Computed values

Formula	System	Functional	Remark	Result
single Cu adatom on the Ta(110) surface whose outermost layer is one-quarter Au	-	RPBE	the same calculation in r2SCAN+rVV10 missed its lab check on metal adatoms; the added element's arrangement is assumed	atomic adsorption energy with respect to the isolated atom (negative means binding) -3.016 eV
the gas-phase reaction AlMe2(OiPr) → AlMe2 + OiPr	-	a collision-limit estimate on CCSD(T)//PBE0-D3(BJ)	not checked against measurements	upper-limit estimate of log10(k_∞ / s⁻¹) at T = 200 °C -36.3; upper-limit estimate of log10(k_∞ / s⁻¹) at T = 300 °C -26.6; upper-limit estimate of log10(k_∞ / s⁻¹) at T = 400 °C -19.7
reduced-density amorphous InGaZnO₄ (ρ = 5.53 g cm⁻³)	O atom (bonded to 1 In, 1 Ga and 1 Zn; 3.35 Å from the defect) at an O vacancy holding one H (charge +1; as H on metal; the missing O was bonded to 2 In, 1 Ga and 1 Zn; nearest metals Ga at 1.8 Å, In at 2.2 Å, In at 2.6 Å, Zn at 3.6 Å and Zn at 3.7 Å)	r²SCAN	not checked against measurements; a learned potential made the glass; includes a lasting rearrangement of the glass; without the cell's charged background, about 0.2 eV higher per unit of positive charge; with the core hole its sign may differ	initial-state chemical shift of the O 1s binding energy from its mean in the defect-free film -0.06 eV; initial-state chemical shift of the O 1s XPS binding energy from the same atom's defect-free value 0.19 eV
amorphous SiO₂ surface model (OH coverage = 4.1 nm⁻²)	band of the symmetric Si-C stretch of CH3 bonded to Si (mixed with the motion of the slab's own bonds; one mode per cell) at the reacting site after the step O-H* + SiMe3(NMe2) → O-SiMe2(NMe2)* + CH4, 1.5 nm² per periodic cell	PBEsol	such values missed their lab check in r2SCAN+rVV10; one small patch, and a learned potential made the glass; the product may have lower forms; less sure, as it couples to atoms that were held	ω_harm 705 1/cm